DFT results

crystal	symmetry	system	method	remark	result
pair of neutral Cu and Hg atoms in vacuum	-	lowest electronic state found, positive when Hg carries the partial positive charge	scalar-relativistic r2SCAN	-	dipole moment with the atoms 0.8 Å apart 0.86 D; dipole moment with the atoms 0.9 Å apart 1.50 D; dipole moment with the atoms 1 Å apart -0.31 D; dipole moment with the atoms 1.1 Å apart 1.07 D; dipole moment with the atoms 1.2 Å apart 0.03 D; dipole moment with the atoms 1.3 Å apart 0.86 D
SiC	#186	substitutional Sn on the Si site at the (4,4) quadruple Shockley stacking fault on the (0001) plane, 4H, Zhdanov sequence towards the Si face, q = 0	r2SCAN (VASP)	-	net atomic charge of Sn from Bader analysis, site nearest the fault plane 1.5 e; minimum Sn–C separation for the site nearest the fault plane 2.087 Å; Sn off-site displacement (site nearest the fault plane) 0.00 Å; Bader charge on Sn in the bulk-like region far from the fault 1.5 e; distance from Sn to its nearest C neighbor in the bulk-like region far from the fault 2.087 Å; off-site shift Δr(Sn) at a site remote from the fault 0.00 Å
free-standing (101) slab of polar orthorhombic (Pca21) ZrO2 with 5 cation layers	-	bare slab, polar direction along c, face labels follow the polarization of the bulk-truncated structure	r2SCAN on r2SCAN+rVV10 geometries	not checked against measurements; the film left that phase as it relaxed, and what it became depends on the search	surface excess energy per unit area relative to the parent crystal, averaged over both sides 1.709 J/m²; total energy relative to the bulk m-phase (P21/c) 840.9 meV per cation; vacuum-level shift on going from the negatively to the positively polarised face 0.00 eV
OH-terminated α-quartz SiO2(0001) with 9.7 OH nm⁻² as geminal silanols	-	N atom (in C8H25N4Zr; bonded to 2 C and Zr; one of 3 alike) of reacted Zr(NMe2)4 (turned into C8H25N4Zr (with H from the slab, on O)), adsorbate coverage of 0.70 per nm²	r2SCAN ΔSCF on r2SCAN+rVV10 geometries	not checked against measurements; other products may be lower	N 1s core-level shift relative to N bonded to 2 C and Zr in gas-phase Zr(NMe2)4 -0.23 eV; initial-state contribution to the N 1s core-level shift relative to N bonded to 2 C and Zr in gas-phase Zr(NMe2)4 0.43 eV; final-state (screening) part of the N 1s shift (relative to N bonded to 2 C and Zr in gaseous Zr(NMe2)4) -0.66 eV
β-Ga2O3	#12	complex of a N atom occupying an O lattice site and an O monovacancy, q = +2, S = 1/2, 4-fold and 3-fold coordinated O sites with mean Ga–O distances of 2.01 and 1.87 Å, approximate C1 symmetry	DD-PBE0 on HSE06 geometries	-	combined contribution of all gallium atoms to the net spin magnetisation -0.01 electrons; combined contribution of all nitrogen atoms to the net spin magnetisation 0.88 electrons; combined contribution of all oxygen atoms to the net spin magnetisation 0.13 electrons
dissociative ionization of gaseous SnF4(PH3) into SnF3(PH3) + F⁺ + 2 e⁻ by electron impact	-	-	ωB97M-V//ωB97X-D3(BJ)	not checked against measurements	Eth (thermochemical, 0 K) 22.10 eV
bare W(110)	-	ordered monolayer of the thiol C11H24OS (R-SH → RS* + ½ H2, R = 11-hydroxyundecyl), 3.54 molecules per nm², 1 per cell	r2SCAN+rVV10 on rev-vdW-DF2 geometries	this kind of calculation missed its lab check; such changes were mostly too negative	work function shift relative to the uncoated surface -2.72 eV
gaseous FeBr(CO)3	-	name: bromotricarbonyliron	ωB97M-V//ωB97X-D3(BJ)	not checked against measurements; a ground state's spin is unsure; spin-contaminated	vertical electron affinity 1.29 eV
Rh_2 adsorbed on a 2D h-BN monolayer	-	most favorable adsorption geometry found, cluster unreacted with the surface	r2SCAN+rVV10	this method missed its lab check	average adatom–adatom binding energy per atom of the cluster, isolated-adatom reference (positive = attractive) 0.87 eV; single-atom removal energy, referenced to an isolated adatom on the surface 1.73 eV; E_form per atom (vs. bulk metal) 3.92 eV; per-atom atomisation energy of the adsorbed cluster into gas-phase atoms, leaving the clean slab 1.87 eV
RuAl	#221	freestanding 0.75-nm-thick (100)-oriented thin film, 5 atomic planes, Al termination on each side, ordered Cl adsorption on the top surface at 5.6 atoms nm⁻², [010] transport at 300 K	r²SCAN	not checked against measurements	ballistic conductance per width G/W at -0.2 eV relative to the Fermi level 8.18 G₀/nm; ballistic conductance per width G/W at -0.1 eV relative to the Fermi level 7.25 G₀/nm; ballistic conductance per width G/W at +0.1 eV relative to the Fermi level 4.72 G₀/nm; ballistic conductance per width G/W at +0.2 eV relative to the Fermi level 5.15 G₀/nm
O vacancy in the vicinity of the a-InGaZn4O7/a-Al2O3 interface	-	1.4 Å into the amorphous InGaZn4O7 from interface 2, total charge 0, reaction: the O vacancy + H2 → 2 H on its cations	r2SCAN+rVV10 + transition-state theory with a kT/h prefactor	one path at one site in one model; the reactants have a lower arrangement; not checked against measurements	decadic logarithm of the forward rate constant in 1/s, corrected for zero-point energy, at 125 °C 7.2; decadic logarithm of the forward rate constant in 1/s, corrected for zero-point energy, at 400 °C 9.7
AlN	P63mc	ordered alloy with Mg on 1 of 8 Al sites, wurtzite structure, neutral Al7MgN8 cell of symmetry P3m1, in tension along [0001], other stresses relaxed	HSE06 on r2SCAN geometries	not checked against measurements; earlier instabilities weren't tested	ideal tensile strength (ITS) estimate at the critical strain from r2SCAN 37.9 GPa
Pd5InSe	#123	r2SCAN-relaxed structure	r2SCAN + Boltzmann transport with a constant mean free path	this method missed its lab check	apparent charge-carrier density from the modulus of the mean Hall constant at 295 K 1.20 ×10²² cm⁻³; 295 K Hall mobility per nm of MFP 2.73 cm² V⁻¹ s⁻¹
amorphous HfO2 with 6.7 OH per nm², carrying the product of O-H* + MoO2Cl2 → O-MoO2Cl* + HCl	-	reaction MoO2Cl* + H2 → MoHOCl(OH)*, 1.19 nm² slab cell, gas phase at 10 Pa	transition-state theory on optB88-vdW//r2SCAN+rVV10	not checked against measurements; a lower path may exist; one patch of a glass that a learned potential made; the product can fall back, so it assumes a further step that takes 1 s; with estimated vibrations	log₁₀ of the net reaction rate per surface site (s⁻¹) at 150 °C, side reactions ignored -17.2; log₁₀ of the net reaction rate per surface site (s⁻¹) at 250 °C, side reactions ignored -16.1; log₁₀ of the net reaction rate per surface site (s⁻¹) at 350 °C, side reactions ignored -15.4; log₁₀ of the net reaction rate per surface site (s⁻¹) at 450 °C, side reactions ignored -14.9
D019 WIr3	-	r2SCAN-relaxed structure	HSE06 + Boltzmann transport with a constant mean free path	the same calculation in r2SCAN missed its lab check	apparent charge-carrier density from the modulus of the mean Hall constant at 295 K 21.0 ×10²² cm⁻³; 295 K Hall mobility per nm of MFP 0.273 cm² V⁻¹ s⁻¹
GaN (P63mc) with O on 2.08% of the N sites (9.2×10²⁰ cm⁻³)	-	periodic array of neutral dopants, at the undoped r2SCAN lattice, no spin-orbit coupling	LAK on r2SCAN geometries	not checked against measurements	Fermi level position above the CBM 1.095 eV